Relaxed structures from a DFT study of CHOH adsorbed on Ru(0001) precovered with 9.8 O per nm²

They can include metastable forms and reference structures, such as a clean host or a free molecule. Learned potentials proposed many of the starting structures, and made any amorphous part.

A slab (CH2O11Ru64), relaxed in rev-vdW-DF2 with the first 32 atoms held:
78
Lattice="10.8425 0 0 -5.4212 9.3898 0 0 0 22.5" pbc="T T F"
Ru 0 1.565 6
Ru 2.711 1.565 6
Ru 5.421 1.565 6
Ru 8.132 1.565 6
Ru -1.355 3.912 6
Ru 1.355 3.912 6
Ru 4.066 3.912 6
Ru 6.777 3.912 6
Ru -2.711 6.26 6
Ru 0 6.26 6
Ru 2.711 6.26 6
Ru 5.421 6.26 6
Ru -4.066 8.607 6
Ru -1.355 8.607 6
Ru 1.355 8.607 6
Ru 4.066 8.607 6
Ru 1.355 0.783 8.138
Ru 4.066 0.783 8.138
Ru 6.777 0.783 8.138
Ru 9.487 0.783 8.138
Ru 0 3.13 8.138
Ru 2.711 3.13 8.138
Ru 5.421 3.13 8.138
Ru 8.132 3.13 8.138
Ru -1.355 5.477 8.138
Ru 1.355 5.477 8.138
Ru 4.066 5.477 8.138
Ru 6.777 5.477 8.138
Ru -2.711 7.825 8.138
Ru 0 7.825 8.138
Ru 2.711 7.825 8.138
Ru 5.421 7.825 8.138
Ru 8.13 1.577 10.247
Ru 6.786 3.914 10.246
Ru 0.002 1.549 10.266
Ru 2.703 1.575 10.252
Ru 5.417 1.567 10.343
Ru -1.373 3.916 10.259
Ru 1.368 3.908 10.269
Ru 4.054 3.914 10.253
Ru -2.711 6.258 10.303
Ru -0.003 6.267 10.258
Ru 2.709 6.26 10.3
Ru 5.419 6.277 10.266
Ru -4.083 8.61 10.263
Ru -1.339 8.601 10.266
Ru 1.34 8.605 10.264
Ru 4.083 8.598 10.253
Ru 1.341 0.816 12.421
Ru 4.094 0.786 12.441
Ru 6.758 0.797 12.446
Ru 9.506 0.803 12.389
Ru 0 3.111 12.422
Ru 5.427 3.111 12.443
Ru 2.686 3.169 12.407
Ru 8.158 3.165 12.393
Ru -1.366 5.435 12.37
Ru 1.38 5.433 12.364
Ru 4.017 5.478 12.432
Ru 6.832 5.472 12.428
Ru -2.707 7.806 12.427
Ru 2.719 7.81 12.423
Ru 0.002 7.823 12.47
Ru 5.42 7.831 12.462
O 2.696 1.618 13.642
O 0.011 6.118 13.62
O 5.431 6.233 13.636
O 8.192 1.629 13.673
O 4.018 3.921 13.668
O 6.843 3.916 13.668
O -4.052 8.627 13.652
O -1.367 8.593 13.677
O 1.378 8.6 13.666
O 4.065 8.639 13.652
C 0.027 3.066 14.409
H 9.223 2.182 14.839
H 0.893 3.501 14.941
O -0.812 2.6 15.279

A slab (CH2O11Ru64), relaxed in rev-vdW-DF2 with the first 32 atoms held:
78
Lattice="10.8425 0 0 -5.4212 9.3898 0 0 0 22.5" pbc="T T F"
Ru 0 1.565 6
Ru 2.711 1.565 6
Ru 5.421 1.565 6
Ru 8.132 1.565 6
Ru -1.355 3.912 6
Ru 1.355 3.912 6
Ru 4.066 3.912 6
Ru 6.777 3.912 6
Ru -2.711 6.26 6
Ru 0 6.26 6
Ru 2.711 6.26 6
Ru 5.421 6.26 6
Ru -4.066 8.607 6
Ru -1.355 8.607 6
Ru 1.355 8.607 6
Ru 4.066 8.607 6
Ru 1.355 0.783 8.138
Ru 4.066 0.783 8.138
Ru 6.777 0.783 8.138
Ru 9.487 0.783 8.138
Ru 0 3.13 8.138
Ru 2.711 3.13 8.138
Ru 5.421 3.13 8.138
Ru 8.132 3.13 8.138
Ru -1.355 5.477 8.138
Ru 1.355 5.477 8.138
Ru 4.066 5.477 8.138
Ru 6.777 5.477 8.138
Ru -2.711 7.825 8.138
Ru 0 7.825 8.138
Ru 2.711 7.825 8.138
Ru 5.421 7.825 8.138
Ru 2.701 1.565 10.243
Ru 5.428 1.568 10.242
Ru 1.366 3.93 10.224
Ru 6.761 3.924 10.221
Ru -4.075 8.611 10.239
Ru 1.359 8.608 10.238
Ru 0.019 1.57 10.271
Ru 8.11 1.573 10.275
Ru -1.361 3.912 10.295
Ru 4.061 3.905 10.337
Ru -2.735 6.245 10.261
Ru 0.023 6.245 10.259
Ru 2.694 6.259 10.267
Ru 5.432 6.259 10.264
Ru -1.361 8.61 10.341
Ru 4.062 8.59 10.311
Ru 9.488 0.806 12.344
Ru 1.347 0.739 12.398
Ru 6.779 0.742 12.397
Ru 4.064 0.779 12.398
Ru -0.069 3.075 12.446
Ru 2.686 3.121 12.425
Ru 5.442 3.123 12.424
Ru -1.355 5.497 12.393
Ru 4.067 5.46 12.419
Ru -2.701 7.829 12.436
Ru -0.014 7.827 12.432
Ru 2.725 7.846 12.428
Ru 5.402 7.848 12.43
Ru 8.197 3.075 12.454
Ru 1.345 5.428 12.485
Ru 6.783 5.426 12.484
O 2.703 1.542 13.641
O 5.424 1.543 13.641
O 1.305 3.828 13.691
O 6.825 3.828 13.696
O -2.666 6.249 13.67
O -0.045 6.25 13.672
O 2.754 6.252 13.659
O 5.38 6.255 13.66
O -4.097 8.628 13.685
O 1.384 8.628 13.68
C -1.355 2.405 13.947
H 9.491 1.219 14.15
O -1.349 2.843 15.222
H -1.35 3.823 15.239

A slab (CH2O11Ru64), relaxed in rev-vdW-DF2 with the first 32 atoms held:
78
Lattice="10.8425 0 0 -5.4212 9.3898 0 0 0 22.5" pbc="T T F"
Ru 0 1.565 6
Ru 2.711 1.565 6
Ru 5.421 1.565 6
Ru 8.132 1.565 6
Ru -1.355 3.912 6
Ru 1.355 3.912 6
Ru 4.066 3.912 6
Ru 6.777 3.912 6
Ru -2.711 6.26 6
Ru 0 6.26 6
Ru 2.711 6.26 6
Ru 5.421 6.26 6
Ru -4.066 8.607 6
Ru -1.355 8.607 6
Ru 1.355 8.607 6
Ru 4.066 8.607 6
Ru 1.355 0.783 8.138
Ru 4.066 0.783 8.138
Ru 6.777 0.783 8.138
Ru 9.487 0.783 8.138
Ru 0 3.13 8.138
Ru 2.711 3.13 8.138
Ru 5.421 3.13 8.138
Ru 8.132 3.13 8.138
Ru -1.355 5.477 8.138
Ru 1.355 5.477 8.138
Ru 4.066 5.477 8.138
Ru 6.777 5.477 8.138
Ru -2.711 7.825 8.138
Ru 0 7.825 8.138
Ru 2.711 7.825 8.138
Ru 5.421 7.825 8.138
Ru 2.721 1.562 10.247
Ru 5.425 1.554 10.234
Ru -2.701 6.263 10.233
Ru -4.058 8.595 10.248
Ru 0.003 1.567 10.281
Ru 8.114 1.563 10.278
Ru -1.352 3.924 10.27
Ru 1.348 3.933 10.26
Ru 4.061 3.908 10.297
Ru 6.769 3.914 10.251
Ru 0.006 6.247 10.256
Ru 2.691 6.27 10.28
Ru 5.415 6.266 10.293
Ru -1.374 8.617 10.347
Ru 1.367 8.612 10.264
Ru 4.045 8.601 10.26
Ru 1.376 0.77 12.399
Ru 4.073 0.792 12.424
Ru 6.765 0.8 12.396
Ru 9.499 0.856 12.364
Ru -0.066 3.064 12.386
Ru 2.675 3.111 12.411
Ru 8.19 3.097 12.429
Ru 5.441 3.216 12.428
Ru 4.163 5.42 12.444
Ru 6.702 5.414 12.414
Ru -1.378 5.475 12.376
Ru -2.708 7.798 12.43
Ru -0.03 7.838 12.415
Ru 5.416 7.858 12.408
Ru 1.35 5.463 12.481
Ru 2.72 7.832 12.481
O 5.446 1.631 13.642
O 1.25 3.817 13.635
O 4.095 8.746 13.639
O 2.716 1.563 13.663
O -2.76 6.154 13.68
O 2.812 6.195 13.662
O -0.07 6.257 13.658
O -4.055 8.595 13.651
O 1.319 8.655 13.666
O 5.447 4.687 13.825
C 8.248 3.075 14.419
H -2.68 4.951 14.831
H 8.295 2.115 14.964
O 8.217 4.045 15.276

A slab (CH2O11Ru64), relaxed in rev-vdW-DF2 with the first 32 atoms held:
78
Lattice="10.8425 0 0 -5.4212 9.3898 0 0 0 22.5" pbc="T T F"
Ru 0 1.565 6
Ru 2.711 1.565 6
Ru 5.421 1.565 6
Ru 8.132 1.565 6
Ru -1.355 3.912 6
Ru 1.355 3.912 6
Ru 4.066 3.912 6
Ru 6.777 3.912 6
Ru -2.711 6.26 6
Ru 0 6.26 6
Ru 2.711 6.26 6
Ru 5.421 6.26 6
Ru -4.066 8.607 6
Ru -1.355 8.607 6
Ru 1.355 8.607 6
Ru 4.066 8.607 6
Ru 1.355 0.783 8.138
Ru 4.066 0.783 8.138
Ru 6.777 0.783 8.138
Ru 9.487 0.783 8.138
Ru 0 3.13 8.138
Ru 2.711 3.13 8.138
Ru 5.421 3.13 8.138
Ru 8.132 3.13 8.138
Ru -1.355 5.477 8.138
Ru 1.355 5.477 8.138
Ru 4.066 5.477 8.138
Ru 6.777 5.477 8.138
Ru -2.711 7.825 8.138
Ru 0 7.825 8.138
Ru 2.711 7.825 8.138
Ru 5.421 7.825 8.138
Ru -1.348 3.923 10.219
Ru 4.058 3.918 10.219
Ru -0.014 6.276 10.249
Ru 0.005 1.565 10.258
Ru 2.7 1.57 10.258
Ru 5.414 1.581 10.286
Ru 8.128 1.576 10.279
Ru 1.352 3.906 10.336
Ru 6.774 3.884 10.268
Ru -2.697 6.26 10.294
Ru 2.714 6.274 10.253
Ru 5.401 6.264 10.299
Ru -4.069 8.612 10.268
Ru -1.353 8.593 10.255
Ru 1.351 8.597 10.286
Ru 4.061 8.591 10.255
Ru 6.778 5.48 12.332
Ru 4.065 0.79 12.424
Ru 6.775 0.837 12.353
Ru 9.483 0.789 12.421
Ru -0.012 3.137 12.425
Ru 2.72 3.133 12.417
Ru 8.071 3.094 12.435
Ru -1.36 5.492 12.395
Ru 1.351 5.458 12.42
Ru 4.065 5.491 12.398
Ru -2.72 7.777 12.424
Ru 5.433 7.775 12.426
Ru 1.354 0.824 12.505
Ru 5.487 3.106 12.459
Ru -0.03 7.829 12.479
Ru 2.737 7.832 12.475
O -1.412 3.935 13.647
O 4.104 3.932 13.636
O 1.356 8.754 13.64
O -0.055 1.623 13.693
O 2.762 1.621 13.695
O -0.016 6.205 13.679
O 2.721 6.208 13.676
O -4.063 8.501 13.664
O -1.391 8.612 13.673
O 4.104 8.61 13.667
C 6.782 3.343 14.021
O 6.774 4.721 14.45
H 6.817 2.673 14.894
H 7.597 4.91 14.956

A slab (CH2O11Ru64), relaxed in rev-vdW-DF2 with the first 32 atoms held:
78
Lattice="10.8425 0 0 -5.4212 9.3898 0 0 0 22.5" pbc="T T F"
Ru 0 1.565 6
Ru 2.711 1.565 6
Ru 5.421 1.565 6
Ru 8.132 1.565 6
Ru -1.355 3.912 6
Ru 1.355 3.912 6
Ru 4.066 3.912 6
Ru 6.777 3.912 6
Ru -2.711 6.26 6
Ru 0 6.26 6
Ru 2.711 6.26 6
Ru 5.421 6.26 6
Ru -4.066 8.607 6
Ru -1.355 8.607 6
Ru 1.355 8.607 6
Ru 4.066 8.607 6
Ru 1.355 0.783 8.138
Ru 4.066 0.783 8.138
Ru 6.777 0.783 8.138
Ru 9.487 0.783 8.138
Ru 0 3.13 8.138
Ru 2.711 3.13 8.138
Ru 5.421 3.13 8.138
Ru 8.132 3.13 8.138
Ru -1.355 5.477 8.138
Ru 1.355 5.477 8.138
Ru 4.066 5.477 8.138
Ru 6.777 5.477 8.138
Ru -2.711 7.825 8.138
Ru 0 7.825 8.138
Ru 2.711 7.825 8.138
Ru 5.421 7.825 8.138
Ru 1.377 3.913 10.231
Ru 6.776 3.908 10.236
Ru 0.014 6.27 10.25
Ru 0.009 1.583 10.268
Ru 2.705 1.581 10.262
Ru 5.408 1.581 10.298
Ru 8.124 1.597 10.264
Ru -1.366 3.885 10.284
Ru 4.062 3.904 10.269
Ru -2.749 6.258 10.287
Ru 2.692 6.267 10.334
Ru 5.416 6.275 10.268
Ru -4.08 8.597 10.263
Ru -1.34 8.598 10.26
Ru 1.342 8.589 10.263
Ru 4.073 8.586 10.268
Ru 9.489 0.802 12.319
Ru -1.373 5.499 12.31
Ru 1.346 0.789 12.424
Ru 4.079 0.802 12.418
Ru 6.759 0.799 12.357
Ru 5.473 3.079 12.446
Ru 1.332 5.462 12.431
Ru 4.052 5.486 12.439
Ru -2.725 7.795 12.416
Ru 2.696 7.819 12.438
Ru -0.084 3.06 12.476
Ru 2.708 3.124 12.466
Ru 8.197 3.074 12.465
Ru 6.843 5.455 12.452
Ru 0.012 7.795 12.475
Ru 5.427 7.81 12.468
O -1.361 8.603 13.63
O 4.039 8.695 13.631
O 2.716 1.552 13.662
O 1.31 3.9 13.653
O 4.097 3.911 13.65
O 6.854 3.856 13.689
O -0.093 6.161 13.689
O 5.436 6.223 13.663
O -4.061 8.614 13.656
O 1.377 8.706 13.657
C -1.302 2.887 14.162
H 9.412 1.906 14.654
H -0.979 4.689 14.823
O -1.246 3.797 15.147
